Computed values

Within PBEsol+D3, rock-salt strontium monoselenide is found to have a calculated band-gap energy of 2.13 eV. When it is measured, the band gap is 3.81 eV (NaCl structure, 2 K, indirect, X-Gamma).

Within DD-r2SCANH, InAlN2 (P3m1) is found to have a calculated band-gap energy of 2.41 eV. Experiment gives Al0.5In0.5N (alloy, wurtzite, P63mc) an optical gap of 2.56 eV (film, sputtered on sapphire, degenerate n-type 10^20-10^21 cm-3, Burstein-Moss shifted).

Within DFT-HSE06, Al4P3As (P-4m2, No. 115) (uniaxially strained by +0.8% along [100]) is found to have a calculated band-gap energy of 2.09 eV.

KRbLaSbSe4 (P2/m) was studied in r2SCAN50, where its calculated band-gap energy equals 3.69 eV.

Within MN12-SX, Mg2CdZnTe4 (Pmm2, No. 25) ([010]–[100] shear strain: +2.25%) is found to have a calculated band-gap energy of 2.33 eV.

Ti5TaAl2C4 (P-3m1, No. 164) was studied in DFT-HSE06, where its calculated band-gap energy equals 0.00 eV.

Within DFT-HSE06, TiNbRu3Ga (Amm2, No. 38) is found to have a calculated band-gap energy of 0.00 eV.

Within HISS, Ga2PSb (P3m1, No. 156) (uniaxially strained by -0.5% along [1-100]) (remark: doubtful) is found to have a calculated band-gap energy of 0.23 eV.

Within DFT-r2SCAN, TaW2Ti (Imm2) is found to have a calculated band-gap energy of 0.00 eV.

Within DFT-r2SCAN, YTa2Ni2 (I4/mmm, No. 139) is found to have a calculated band-gap energy of 0.00 eV.

Rh4Ni (I4/m) (at 10 GPa) was studied in SG4, where its calculated band-gap energy equals 0.00 eV.

Within HISS+SOC, Pb5CdS5Se (P3m1, No. 156) is found to have a calculated band-gap energy of 0.67 eV.

Mg2Zn2STeSe2 (Pmm2, No. 25) was studied in DFT-HSE06, where its calculated band-gap energy equals 2.31 eV.

Within BEEF-vdW, Mn2InP2 (Cmmm, No. 65) (lattice parameters set to Mn2InB2 values) is found to have a calculated band-gap energy of 0.00 eV.

Ag2B2SeS3 (P1, No. 1) was studied in DFT-HSE06 (remark: doubtful: it relaxed to a cell whose proportions differ from the given one's by over 8%), where its calculated band-gap energy equals 2.78 eV.

Within DFT-HSE06, CsAgAsCl6 (C2) (+0.5% uniaxial strain along [001]) is found to have a calculated band-gap energy of 0.00 eV.